Computed values

orthorhombic hafnium titanium boride (HfTiB₄) [Immm]
functional: DFT-HSE06
density of states within about 0.2 eV of the Fermi level: 0.103 states/eV per atom

cubic Ta-Rh-Ag-Cu compound TaRhAgCu [F4̄3m], on the lattice of TaRhCoCu
functional: r²SCAN+rVV10
density of states within about 0.2 eV of the Fermi level: 0.790 states/eV per atom
mean Fermi velocity: 2.985 10⁵ m/s

orthorhombic Zr₃TaC₂N₂ [Cmmm]
functional: optB88-vdW
density of states within about 0.2 eV of the Fermi level: 0.297 states/eV per atom

tetragonal Mg-Ti-Rh-In compound Mg₂TiRh₄In [P4/mmm]
functional: LAK
remark: doubtful: the average over energy may be far from the value at the Fermi level itself, and can even change the other way
density of states within about 0.2 eV of the Fermi level: 0.230 states/eV per atom

hexagonal SnSeTe [P6₃mc], on the lattice of TiSeTe
functional: DFT (LDA)
density of states within about 0.2 eV of the Fermi level: 0.625 states/eV per atom

Mn2IrB2 [Cmmm]
functional: DFT-HSE06
density of states within about 0.2 eV of the Fermi level: 0.218 states/eV per atom
spin polarisation near the Fermi level: 43.62 %
largest spin moment on one atom: 3.741 μB

tetragonal Sr-Pb-Bi compound SrPb₂Bi [P4/mmm], +1.6% biaxial strain in the (110) plane, other dimensions held
functional: DFT-r2SCAN
remark: doubtful
density of states within about 0.2 eV of the Fermi level: 0.574 states/eV per atom

Hf4CN3 [Cmmm], on the lattice of Ti4CN3
functional: DFT-r2SCAN
density of states within about 0.2 eV of the Fermi level: 0.202 states/eV per atom

tetragonal silver gallium bismuth selenide (AgGa₂BiSe₂) [I4̄m2]
functional: r²SCAN+rVV10
density of states within about 0.2 eV of the Fermi level: 0.076 states/eV per atom

Ni3AgN [Pm-3m]
functional: DFT-HSE06
density of states within about 0.2 eV of the Fermi level: 0.297 states/eV per atom
spin polarisation near the Fermi level: -23.93 %
largest spin moment on one atom: 0.540 μB

orthorhombic Cu-Ni compound Cu₃Ni [Pmm2], on the lattice of Cu3Al
functional: DFT-r2SCAN
density of states within about 0.2 eV of the Fermi level: 0.459 states/eV per atom
mean Fermi velocity: 4.860 10⁵ m/s
Drude plasma energy (mean over directions): 5.519 eV
resistivity times mean free path, ρλ (mean over directions): 9.295 10⁻¹⁶ Ω m²

hexagonal SiC (silicon carbide) [P6₃/mmc]
functional: TPSS
density of states within about 0.2 eV of the Fermi level: 0.104 states/eV per atom